First-principles data

We ran PBEsol on hexagonal NbNi6Ge (space group P-6m2, hexagonal) (remark: without LO-TO splitting) and found that its highest optical phonon frequency at Γ is 289 cm-1.
We ran PET-OMAD-S (machine-learned potential) on rhombohedral Ga3AlPAs3 (space group R3m, rhombohedral) (remark: without LO-TO splitting) and found that its highest optical phonon frequency at Γ is 368 cm-1.
We ran r²SCAN on hexagonal titanium(III) phosphide (space group P-6m2, hexagonal) (remark: without LO-TO splitting) and found that its highest optical phonon frequency at Γ is 337 cm-1.
We ran HSE06 on cubic CsRbV2N4 (space group F-43m, cubic) (-1% uniaxial strain along [110]) (remark: without LO-TO splitting) and found that its highest optical phonon frequency at Γ is 1100 cm-1.